DFT results

HSE03 gives a neutral vacant Sc site (Va_Sc) in Sc2CoGa intermetallic in P4/mmm (32-site supercell) an average DOS within approximately ±0.4 eV of the Fermi level of 0.380 states/eV per atom, a spin polarization P close to the Fermi level of 27.75 %, a total magnetic moment per cell of 7.839 μ_B and a maximum local spin moment of 1.740 μ_B.
hybrid DFT (HSE06) gives As substituting for V in A15 V3Ge in Pm-3n (1 in 24) an average DOS within approximately ±0.4 eV of the Fermi level of 0.563 states/eV per atom.
r2SCAN+SOC predicts that Zn on the Pd site (Zn_Pd) (13-fold site) in Pd3Au2Al intermetallic in Cmmm (8.33% Zn-doped) has an average DOS within approximately ±0.4 eV of the Fermi level of 0.289 states/eV per atom.
BEEF-vdW gives Mg on the Si site (Mg_Si) in FeB-type titanium monosilicide (6.25% Mg-doped) an average DOS within approximately ±0.4 eV of the Fermi level of 0.496 states/eV per atom.